{"formula": "Mo(110) (clean surface)", "case": "Mo(CO)6 adsorbed on a full inhibitor layer of CF3COOH (bound by CF3COOH → C2OF3* + O* + ½ H2; 3.9 per nm²), A = 1.54 nm² per cell", "xc": "r²SCAN+rVV10", "remark": "not checked against measurements", "molecular adsorption energy, E(surface + molecule) − E(surface) − E(molecule) [eV]": -0.65}
{"formula": "elementary step CH2NCH* → CH2N* + CH* on θ-CuAl2(001) with Al termination", "xc": "rev-vdW-DF2", "remark": "this method missed its lab check", "forward activation barrier from the adsorbed reactant [eV]": 1.30}
{"formula": "isolated slab with 5 metal-atom layers built from bulk ferroelectric Pca21 Hf0.5Zr0.5O2 in the (111) orientation", "case": "4 HF adsorbed for every 45 Å² of each face, alternately stacked Hf and Zr planes, polar direction parallel to c", "xc": "r²SCAN on r²SCAN+rVV10 geometries", "remark": "not checked against measurements; some molecules are loosely bound and turn easily; sensitive to the arrangement of H", "E_vac at the face with positive polarisation charge referenced to E_vac at the face with negative polarisation charge [eV]": -3.24}
{"formula": "ZnCl2 + SiH2Cl2 → ZnHCl + SiHCl3 (gas-phase ligand exchange)", "xc": "PW6B95-D3(BJ)//ωB97X-D3(BJ)", "remark": "not checked against measurements", "activation enthalpy at 298 K relative to the separated reactants on the singlet surface [kJ/mol]": 73.1}
{"formula": "Ru(0001), with a quarter layer of O in hcp hollows (2×2)", "case": "surface Ru atom (bonded to H and 9 Ru; 1.2 Å below the adsorbate-free surface's top heavy atom; one of 2 alike) beside reacted SiH4 (split into SiH2 (on Ru) and 2 × H (on Ru)), coverage 0.99 per nm²", "xc": "r²SCAN+rVV10", "remark": "other products may be lower", "length of the Ru–H bond [angstrom]": 1.90, "Ru-Ru bond length (min) [angstrom]": 2.56, "longest Ru–Ru bond [angstrom]": 2.72}
{"formula": "amorphous In-Ga-Zn-O (In:Ga:Zn = 1:1:2)", "case": "O atom (neighbours Zn at 1.94 Å (which has 4 O), Zn at 1.95 Å (4 O), In at 2.19 Å (6 O), In at 2.23 Å (6 O); 4.45 Å from the defect) at interstitial H (charge 0; as H on metal; nearest metals Zn at 1.7 Å, In at 1.8 Å, Zn at 2.7 Å, Ga at 3.3 Å and In at 3.4 Å)", "xc": "r²SCAN", "remark": "a learned potential made the glass; the structure isn't a minimum in HSE06; this form is never the stable one in HSE06", "oxygen-17 isotropic hyperfine coupling (HFC) [MHz]": -10.8, "smallest-magnitude ¹⁷O A-tensor principal component [MHz]": 8.4, "¹⁷O hyperfine principal value (intermediate in magnitude) [MHz]": 8.5, "oxygen-17 principal hyperfine parameter A of largest magnitude [MHz]": -49.2}
{"formula": "α-cristobalite SiO2(101) surface with 4.9 single silanol groups per nm²", "case": "Si atom (in C3H9O3Si; bonded to O and 2 C, and to O of the surface) of the adsorbed product of the step O-SiMe3* + O3 → O-SiMe2(OOOMe)* (earlier: SiMe3(NMe2) binds at O-H and loses NMe2 as HNMe2), surface coverage 0.61 nm⁻²", "xc": "r²SCAN on r²SCAN+rVV10 geometries", "remark": "the product may have lower forms", "Q_Bader of Si (ground state) [e]": 2.98, "Bader charge on core-ionised Si, counting the hole's positive charge [e]": 2.51, "screening electrons gained by the adsorbate with the core hole (Bader count, which overstates charge transfer)": 0.21}
{"formula": "Te at the Σ5 (310)[001] symmetric tilt grain boundary in fcc Cu", "case": "one solute atom per 0.81 nm²", "xc": "GGA-PBEsol", "remark": "only its sign in r2SCAN was checked against measurements", "Rice-Wang change in work of separation per solute atom, solute at its most stable site on either fracture surface (negative if embrittling) [eV]": -1.96}
{"formula": "extra aluminum atom in organosilicate glass (SiCOH) with one methyl group per three Si", "case": "ensemble mean over amorphous models, lowest-energy site in each", "xc": "r²SCAN", "remark": "not checked against measurements; the glass is a bond-switching model", "transition level ε(2+/+) measured from the VBM [eV]": 0.65, "transition level ε(+/0) measured from the VBM [eV]": 4.51}
{"formula": "pseudomorphic Ni overlayer on Mo(110)", "xc": "GGA-PBEsol", "remark": "the same calculation in r2SCAN+rVV10 missed its lab check on wetting", "differential formation energy per atom of monolayer 1, unstrained bulk metal reference (wetting if negative) [eV]": -0.24, "per-atom energy of added monolayer 2 with the unstrained bulk metal as zero [eV]": 0.49, "per-atom energy of added monolayer 3 with the unstrained bulk metal as zero [eV]": 0.33, "change in surface energy on adding the first monolayer, relative to the bulk metal [J/m^2]": -0.57, "monolayer binding energy per adatom, relative to atoms in vacuum, for the first ML (> 0 if bound) [eV]": 5.70, "overlayer-to-subsurface energy difference per atom, E_sub − E_surf, for the first ML capped by one substrate layer [eV]": 0.65}
{"formula": "gas-phase reaction TaCl4(OiPr) → TaHCl4 + Me2CO", "xc": "PBE0-D3(BJ)", "remark": "not checked against measurements; the saddle lies below the separated products; a structure keeps a stray imaginary mode", "ΔH^‡(298 K), single step [kJ/mol]": 164.1, "one-step activation entropy at 298 K and 1 bar [J/(mol K)]": -8}
{"formula": "second transition state in the aqueous cleavage of the Si-C bond of Si(OH)3-CH=CH2 (a cluster model of a low-k film, as made or after a plasma) by HF2⁻", "case": "3 further explicit waters, etchant at 1 mol/L, associative path; at this point: Si-C breaks and H transfer", "xc": "ωB97M-V/SMD//B3LYP-D4", "Si(central)–C(leaving) Wiberg index": 0.37, "intrinsic atomic orbital (IAO) charge on the Si center [e]": 1.88, "IAO-derived partial atomic charge on the C being displaced [e]": -0.63}
{"formula": "N dopant at the O site of amorphous In-Zn-O with cation ratio In:Zn = 1:5", "case": "at the oxygen position bound to zinc at 1.96, 1.98 and 2.00 Å and to indium at 2.23 Å before defect formation", "xc": "HSE06", "remark": "a learned potential made the glass; not checked against measurements, and a related check on crystals missed; a single hole may be bound too weakly; one site in one model", "effective electron correlation energy (U) [eV]": 0.35}
{"formula": "SiMeCl3 adsorbed on fluorinated α-Al2O3(0001), with 15.3 bridging F per nm²", "case": "coverage 0.73 per nm², intact", "xc": "r²SCAN+rVV10", "E_def(surface) [eV]": 0.00, "E(adsorbate in adsorbed geometry) − E(relaxed free adsorbate) [eV]": 0.00, "E_int between the deformed adsorbate and surface [eV]": -0.33, "nonlocal dispersion contribution to the adsorption energy [eV]": -0.26}
{"formula": "1,2,4-triazole adsorbed on amorphous Si3N4 with 4.3 NH2 and 4.3 NH per nm²", "case": "molecular adsorption, coverage 0.86 nm⁻²", "xc": "HSE06-D3//r²SCAN+rVV10", "remark": "not checked against measurements; one small patch, and a learned potential made the glass; the surface is metastable, as it has a lower form", "E_slab+ads − E_slab − E_ads,free [eV]": -1.12}
{"formula": "clean TiSi2(001) with the C54 structure", "case": "tetrakis(dimethylamido)hafnium adsorbed on a full inhibitor layer of aniline (bound by aniline → C6H6N* + H*; 4.5 per nm²), less one molecule per cell,, cell footprint 1.57 nm², gas pressure set to 10 Pa", "xc": "transition-state theory on rev-vdW-DF2//r²SCAN+rVV10", "remark": "not checked against measurements; other bonds change too; the slab has a lower form; with estimated vibrations", "log10 θ_mol,eq (fractional, non-reactive) at 250 °C": -8.5}
{"formula": "the aqueous cleavage of the In-N bond of In(OH)F(H2O)-NHIn(OH)2(H2O) (a cluster model of InN) by F⁻", "case": "3 further explicit waters, etchant at 1 mol/L, a path on which the metal first binds the new group", "xc": "PBE0-D3(BJ)/SMD//B3LYP-D4", "remark": "this method missed its lab check; includes the metal's uptake of water; the metal may hold too few waters; forms with a further bridge, which can be much lower, were left out", "Gibbs free energy of the reactant complex relative to the separated reactants at 25 °C [kJ/mol]": -10.0, "ΔG‡(TS1) vs. separated reactants (In–F formation, 25 °C) [kJ/mol]": 21.2, "ΔG of the intermediate vs. separated reactants (bond intact, new ligand other than H2O on the metal, 25 °C) [kJ/mol]": -14.8, "G_rel(TS2) at 25 °C (In–N bond rupture, isolated reactants = 0) [kJ/mol]": 47.3, "Gibbs free energy of the product complex relative to the separated reactants at 25 °C [kJ/mol]": -19.2}
{"formula": "Si0.5Ge0.5(100)-(2×1), with one H on each dimer atom", "case": "C atom (in C5H13AlO; bonded to H, O and 2 C) of reacted AlMe2(OiPr) (inserted into a surface Ge-Si bond), coverage 0.82 per nm²", "xc": "r²SCAN+rVV10", "remark": "one random arrangement of the alloy; other products may be lower", "length of the C–H bond [angstrom]": 1.09, "length of the C–O bond [angstrom]": 1.50, "bond length d(C-C) [angstrom]": 1.51, "perpendicular height above the outermost heavy atom of the adsorbate-free substrate [angstrom]": 2.7}
{"formula": "PtAl", "sg": "No. 198", "case": "free-standing [110] nanowire (d = 0.8 nm), longitudinal transport at 300 K, one 24-atom Al12Pt12 unit per period", "xc": "r²SCAN", "remark": "not checked against measurements", "G_ball (ΔEF = -0.2 eV) [G₀]": 3.23, "G_ball (ΔEF = -0.1 eV) [G₀]": 2.29, "G_ball (ΔEF = +0.1 eV) [G₀]": 2.32, "G_ball (ΔEF = +0.2 eV) [G₀]": 2.27}
{"formula": "B-Ta2O5", "case": "Er replacing Ta (ErTa)", "xc": "r²SCAN", "net atomic charge of Er from Bader analysis, defect charge state 0 [e]": 2.23, "net atomic charge of Er from Bader analysis, defect charge state -2 [e]": 2.23}
{"formula": "an As dangling bond (backed by three Ga) near the interface of HfO2 on GaAs(110)", "case": "1.2 Å into the GaAs from interface 2, the lower (110) face of GaAs against HfO2, total charge 0, reaction: As• + H2 → As-H + H", "xc": "LC-ωPBE", "remark": "one path at one site in one model; the dangling bond's spin starts on another atom; the released atom ends up bonded, not free; not checked against measurements", "forward activation energy [eV]": 1.10, "ETS − EFS [eV]": 1.35, "energy of reaction (final minus initial state) [eV]": -0.25}
{"formula": "amorphous In-Ga-O with In:Ga = 1:1", "case": "In atom (bonded to 6 O; 3.15 Å from the defect) at interstitial H (charge -1; as a hydroxyl; nearest metals Ga at 2.4 Å, In at 2.6 Å, Ga at 2.9 Å, Ga at 3.0 Å and Ga at 3.1 Å)", "xc": "LAK on r²SCAN geometries", "remark": "such values missed their lab check, which had only other elements; a learned potential made the glass; metals trap two of the electrons, and in HSE06 such forms are almost never as stable as charge +1; includes a lasting rearrangement of the glass; the sign means little, as η is near 1", "¹¹⁵In quadrupole coupling C_Q (eQV_zz/h) [MHz]": -121}
{"formula": "RuH(PF3)3 adsorbed on Ru/Si-terminated CsCl-type RuSi(110)", "xc": "rev-vdW-DF2", "remark": "this method missed its lab check", "energy of formation from Ru(s), HF(g), PH3(g) and H2(g) [eV]": -7.85}
{"formula": "amorphous In-Ga-Zn-O (In:Ga:Zn = 10:1:1)", "case": "11 O atoms (those within 4 Å of the defect) at an O vacancy (charge +2; the missing O was bonded to 3 In; nearest metals In at 2.1 Å, In at 2.3 Å, In at 2.5 Å, In at 2.9 Å and In at 3.4 Å)", "xc": "r²SCAN", "remark": "not checked against measurements; a learned potential made the glass; without the cell's charged background, about 0.2 eV higher per unit of positive charge", "mean O 1s ΔBE (initial state, same atoms, defective minus defect-free) [eV]": 0.16}
{"formula": "cubic diamond (C)", "case": "substitutional Cu dopant (CuC)", "xc": "DD-RSH-CAM", "remark": "this method missed its lab check on levels", "luminescence band width at 300 K for capture of a hole by the defect with charge -1 [eV]": 0.34}
{"formula": "otherwise H-covered Si(110)", "case": "band of the P-H stretch of PH2 bonded to Si (2 modes per cell) at the reacting site after the step PH3(g) → PH2* + H* (at two bonded surface atoms (bare Si and bare Si)), 1.3 nm² cell", "xc": "GGA-PBEsol", "remark": "not checked against measurements; the product may have lower forms; rough, from few k-points", "sum of the two in-plane components of the infrared intensity per cell [km/mol]": 9.9}
{"formula": "amorphous In-Ga-Zn-O (In:Ga:Zn = 1:2:1)", "case": "O atom (bonded to 1 In, 2 Ga and 1 Zn; 3.96 Å from the defect) at interstitial H (charge -1; as a hydroxyl; nearest metals Ga at 2.4 Å, Zn at 2.5 Å, Zn at 2.5 Å, In at 2.6 Å and Ga at 2.8 Å)", "xc": "r²SCAN", "remark": "such values missed their lab check; a learned potential made the glass; metals trap two of the electrons, and in HSE06 such forms are almost never as stable as charge +1", "¹⁷O C_Q [MHz]": -2.21, "η (EFG)": 0.42}
{"formula": "amorphous In-Ga-Zn-O (In:Ga:Zn = 2:2:1)", "case": "Zn atom (bonded to 4 O; 2.56 Å from the defect) at interstitial H (charge -1; as a hydroxyl; nearest metals Ga at 2.4 Å, Zn at 2.6 Å, Zn at 2.6 Å, In at 2.8 Å and Ga at 2.9 Å)", "xc": "HSE06 on r²SCAN geometries", "remark": "such values missed their lab check; a learned potential made the glass; it may ionize in a larger cell; metals trap two of the electrons, and in HSE06 such forms are almost never as stable as charge +1; the sign means little, as η is near 1", "⁶⁷Zn quadrupolar coupling constant C_Q [MHz]": -14.6}
{"formula": "polar orthorhombic (Pca21) HfO2 with Sr on 3.12% of the cation sites and compensating vacancies on 1.56% of the O sites", "case": "(001)-oriented film, ε = -1% (biaxial), one Hf31SrO63 special quasirandom structure, monodomain, x1 along the long cell axis, x3 along P referenced to fluorite", "xc": "LDA", "remark": "not checked against measurements", "clamped-film piezoelectric coefficient d33,f along the film normal [pm/V]": -3.09}
{"formula": "nucleophilic cleavage of the Si–Si bond by HO2⁻(aq) (O–O intact) in the silicon model cluster Si(SiH3)F2-SiH3", "case": "associative pathway, 3 additional explicit waters, etchant concentration 1 mol/L", "xc": "LC-ωPBE-D3(BJ)/SMD//B3LYP-D4", "remark": "this method missed its lab check; no saddle was found, so a constrained structure stands in for it", "ΔG‡(TS1) vs. separated reactants (Si–O formation, 25 °C) [kJ/mol]": 21.4}
{"formula": "gaseous Hf(NH2)2(NMe2)2", "case": "name: diamidobis(dimethylamido)hafnium", "xc": "ωB97M-V//ωB97X-D3(BJ)", "N 2p AO contribution to the ionized MO (vertical ionization) [%]": 72, "H 1s AO contribution to the ionized MO (vertical ionization) [%]": 17, "Hf 5d AO contribution to the ionized MO (vertical ionization) [%]": 6, "hole-orbital RMS radius (vertical ionisation) [angstrom]": 1.7}
{"formula": "amorphous InGaZnO4", "case": "O atom (bonded to 1 In, 1 Ga and 1 Zn; 1.74 Å from the defect) at interstitial H (charge +1; as a hydroxyl; nearest metals Ga at 2.4 Å, Zn at 2.5 Å, In at 2.7 Å, Ga at 2.8 Å and In at 3.1 Å)", "xc": "r²SCAN", "remark": "not checked against measurements; a learned potential made the glass; without the cell's charged background, about 0.2 eV higher per unit of positive charge; with the core hole its sign may differ", "initial-state O 1s binding energy relative to the average for oxygen in the defect-free film [eV]": 0.15, "O 1s BE shift (initial state only, same atom, defective minus pristine) [eV]": 0.37}